Computed values

Calculations on gaseous Ge(NH2)(dmamp) (name: amido(1-dimethylamino-2-methyl-2-propoxo)germanium) with r²SCAN-D4//ωB97X-D3(BJ) (remark: not checked against measurements) yield a vertical ionisation energy (VIE) of 7.28 eV and an AIE of 6.87 eV.